DFT results

With DFT (PBEsol), we obtain for anatase TiO2 ((101) film at -2% biaxial strain, space group C2/m, the ideal anatase cell's axes, single domain at 0 K and fixed strain) (remark: the same calculation in r2SCAN+rVV10 missed its lab check) a permittivity between fields of ±1 MV/cm (normal to the film) of 69.0, a polarization induced by 1 MV/cm (normal to the film) of 6.03 μC/cm² and an energy density stored at 1 MV/cm (normal to the film) of 2.97 J/cm³.
Calculations on the perovskite modification of SrTiO3 ((001) film at -2% biaxial strain, space group I4cm, pseudocubic axes a ≤ b, single domain at 0 K and fixed strain) with DFT (PBEsol) (remark: the same calculation in r2SCAN+rVV10 missed its lab check; the cell is polar, so this may be a frozen ferroelectric's response; omits the quantum motion that keeps real SrTiO3 non-polar) yield a permittivity between fields of ±1 MV/cm (normal to the film) of 58.7, a polarization induced by 1 MV/cm (normal to the film, in the stiffer sense) of 4.19 μC/cm² and an energy density stored at 1 MV/cm (normal to the film, in the stiffer sense) of 2.01 J/cm³.
With DFT-LDA, we obtain for perovskite SrTiO3 with 1 Zn for Ti and 2 Ta for Ti in 8 formula units (lowest arrangement found, stress-free, space group P1, pseudocubic axes a ≤ b ≤ c, single domain at 0 K and fixed strain) (remark: the same calculation in r2SCAN+rVV10 missed its lab check; the cell is polar, so this may be a frozen ferroelectric's response; its symmetry isn't settled; omits the quantum motion that keeps real SrTiO3 non-polar) a permittivity between fields of ±1 MV/cm (along a) of 113, a polarization induced by 1 MV/cm (along a, in the stiffer sense) of 9.58 μC/cm², an energy density stored at 1 MV/cm (along a, in the stiffer sense) of 4.31 J/cm³, a polarization induced by 1 MV/cm (along a, in the softer sense) of 10.27 μC/cm² and an energy density stored at 1 MV/cm (along a, in the softer sense) of 4.59 J/cm³.
Calculations on rutile TiO2 with 2 Al for Ti and 1 O vacancy in 8 formula units (lowest arrangement found, (100) film clamped to the lattice of RuO2, space group Cm, the ideal rutile cell's axes, single domain at 0 K and fixed strain) with DFT-LDA (remark: the same calculation in r2SCAN+rVV10 missed its lab check; functionals give different space groups; the cell is polar, so this may be a frozen ferroelectric's response; undoped rutile TiO2 comes out much too soft) yield a permittivity between fields of ±1 MV/cm (normal to the film) of 33.0, a polarization induced by 1 MV/cm (normal to the film, in the stiffer sense) of 2.78 μC/cm² and an energy density stored at 1 MV/cm (normal to the film, in the stiffer sense) of 1.38 J/cm³.